Computed values

HSE06 run on monoclinic HfO2 [P21/c], Ti on Hf's site next to a vacancy of O, charge -2, spin 1, on the O site with 4 Hf at a mean 2.20 Å, about C1 symmetry, nucleus: Hf with 6 O at 2.03 to 2.26 Å, 3.41 Å from the atom with the most spin finished: spin-up minus spin-down electron count in the atom's Voronoi cell = 0.018 electrons, d-orbital spin population in the atom's PAW sphere = 0.009 electrons
r²SCAN on HSE06 geometries run on Si2N2O [Cmc21], B on Si's site, charge +1, spin 1, about C1 symmetry, nucleus: Si with 1 O at 1.60 Å and 3 N at 1.70 to 1.82 Å, 1.82 Å from the atom with the most spin finished: spin-up minus spin-down electron count in the atom's Voronoi cell = -0.007 electrons
HSE06 run on c-silicon, interstitial carbon (C_i), charge -1, spin 1/2, about Cs symmetry, nucleus: C with 3 Si at 1.76 to 1.81 Å, part of the defect, 1.76 Å from the atom with the most spin finished: spin-up minus spin-down electron count in the atom's Voronoi cell = 0.014 electrons, l = 0 projected spin population in the atom's PAW sphere = 0.001 electrons, site-projected net spin of p character (PAW sphere) = 0.005 electrons
r²SCAN on HSE06 geometries run on 4H-silicon carbide, cobalt atom occupying a silicon lattice site (CoSi), 4H polytype, charge -2, spin 3/2, on the hexagonal site of Si, about C3v symmetry, nucleus: Si with 4 C at 1.82 to 1.91 Å, 3.07 Å from the atom with the most spin, mean of 3 alike finished: spin-up minus spin-down electron count in the atom's Voronoi cell = 0.012 electrons
r²SCAN on HSE06 geometries run on low quartz (silica), complex of a carbon atom occupying an oxygen lattice site and a gallium atom occupying a silicon lattice site (CO–GaSi), charge 0, spin 1/2, about C1 symmetry, nucleus: C with 1 O at 1.38 Å, 1 Si at 1.83 Å and 1 Ga at 1.89 Å, part of the defect and with the most spin finished: spin-up minus spin-down electron count in the atom's Voronoi cell = 0.762 electrons
r²SCAN on HSE06 geometries run on zinc blende SiGe [F-43m], complex of a carbon atom occupying a silicon lattice site and interstitial hydrogen (C_Si–H_i), an ordered alloy, charge 0, spin 1/2, about C3v symmetry, nucleus: C with 1 H at 1.11 Å and 3 Ge at 2.05 Å, part of the defect, 3.27 Å from the atom with the most spin finished: spin-up minus spin-down electron count in the atom's Voronoi cell = 0.065 electrons
HSE06 run on HfZrO4 [Pc], interstitial N, polar orthorhombic phase, Hf and Zr in alternate (001) planes, charge 0, spin 1/2, about C1 symmetry, nucleus: Hf with 6 O at 2.06 to 2.24 Å and 1 N at 2.11 Å, 2.11 Å from the atom with the most spin finished: spin-up minus spin-down electron count in the atom's Voronoi cell = 0.004 electrons, site-projected net spin of p character (PAW sphere) = 0.001 electrons
r²SCAN on HSE06 geometries run on rutile tin dioxide [P42/mnm], complex of an oxygen vacancy and a tin vacancy (VO–VSn), charge -1, spin 1/2, about C1 symmetry, nucleus: Sn with 6 O at 2.02 to 2.08 Å, 3.93 Å from the atom with the most spin finished: spin-up minus spin-down electron count in the atom's Voronoi cell = 0.000 electrons
HSE06 run on β-silicon nitride, arsenic atom occupying a nitrogen lattice site (AsN), charge +1, spin 1/2, on the N site with 3 Si at a mean 1.73 Å, about C3h symmetry, nucleus: Si with 4 N at 1.73 to 1.77 Å, 3.38 Å from the atom with the most spin, mean of 6 alike (remark: this charge is never the stable one) finished: spin-up minus spin-down electron count in the atom's Voronoi cell = 0.001 electrons, site-projected net spin of p character (PAW sphere) = -0.001 electrons
r²SCAN on HSE06 geometries run on sapphire (aluminum oxide), iron atom occupying an aluminum lattice site (FeAl), charge -2, spin 3/2, about C3 symmetry, nucleus: Fe with 6 O at 2.02 to 2.29 Å, part of the defect and with the most spin finished: spin-up minus spin-down electron count in the atom's Voronoi cell = 2.793 electrons
HSE06 run on wurtzite AlN [P63mc], Si on N's site, charge +1, spin 1, about Cs symmetry, nucleus: Al with 4 N at 1.86 to 1.93 Å, 4.7 Å from the atom with the most spin, mean of 2 alike finished: spin-up minus spin-down electron count in the atom's Voronoi cell = 0.008 electrons, l = 0 projected spin population in the atom's PAW sphere = 0.001 electrons, site-projected net spin of p character (PAW sphere) = 0.004 electrons, d-orbital spin population in the atom's PAW sphere = 0.002 electrons
r²SCAN on HSE06 geometries run on InGaZnO4 [P2/m], vacancy of O next to a vacancy of Zn, Ga and Zn ordered in rows, charge +1, spin 1/2, on the O site with 2 Ga and 2 Zn at a mean 1.99 Å, about C1 symmetry, nucleus: Ga with 4 O at 1.84 to 1.96 Å, 3.84 Å from the atom with the most spin finished: spin-up minus spin-down electron count in the atom's Voronoi cell = -0.002 electrons
HSE06 run on hafnon (hafnium silicate), hafnium vacancy (VHf), charge +1, spin 1/2, about C1 symmetry, nucleus: Si with 4 O at 1.60 to 1.70 Å, 1.7 Å from the atom with the most spin (remark: the state is in doubt) finished: spin-up minus spin-down electron count in the atom's Voronoi cell = -0.005 electrons, l = 0 projected spin population in the atom's PAW sphere = -0.004 electrons, site-projected net spin of p character (PAW sphere) = -0.009 electrons, d-orbital spin population in the atom's PAW sphere = 0.002 electrons